Computed values

r2SCAN+rVV10 predicts that orthorhombic CsMgFeTe<sub>3</sub> in Cmcm has a density of 4.88 g/cm³, an energy above competing phases of 65 meV/atom and a cohesive energy of 3.25 eV/atom. r2SCAN gives a (110)-oriented surface of cubic VW<sub>3</sub> in Fm-3m a work function of 4.80 eV. r2SCAN+rVV10 predicts that hexagonal K<sub>2</sub>CuZnSb<sub>2</sub> in P-6m2 has a density of 4.20 g/cm³, an energy above competing phases of 81 meV/atom, a cohesive energy of 2.57 eV/atom and a states at Fermi level of 0.48 per eV per atom. r2SCAN+rVV10 gives orthorhombic FeUN<sub>2</sub>Br<sub>2</sub> in Cmcm (remark: the magnetic order is undecided) a net moment of 0.00 μB/atom.